Simulation summary

compound  symmetry  method  result
type-II clathrate Na$_3$Si$_{17}$  -  DFT (r2SCAN)  unscreened free-carrier plasma energy ħω_p 2.72 eV; ħω of the lowest plasmon 16.17 eV; solar absorptivity of the opaque material 60 %; VLT (10 nm film) 61 %; average interband ε₂ between 800 and 2500 nm 12
Y$_{12}$Al$_7$P  I4/mcm  DFT (r2SCAN)  average Bader volume of Y 19.0 Å³; average Bader volume of Al 37.1 Å³; average Bader volume of P 30.0 Å³
NbRu$_5$Ga$_4$  P4/mmm  DFT (r2SCAN)  V/N 14.0 A^3/atom
La$_2$Te$_2$S  Cmc2$_1$  r²SCAN+rVV10  energy offset between the first and second valence bands 0.00 eV
NiVO4  Imma  r²SCAN+U  E(VB) − E(VB−1) in the spin channel of the valence-band maximum 0.35 eV
Ca$_2$AsCl  C2/c  r²SCAN+rVV10  formation energy from the elements -1.97 eV atom⁻¹
TiMoF$_6$  C2/m  r²SCAN+U  minimum titanium–fluorine bond distance d$_{min}$ 1.93 Å; minimum molybdenum–fluorine bond distance d$_{min}$ 2.05 Å
La$_3$Pt$_2$Cu$_4$  C2/m  DFT (r2SCAN)  average Bader volume of La 21.7 Å³; average Bader volume of Pt 27.0 Å³; average Bader volume of Cu 18.1 Å³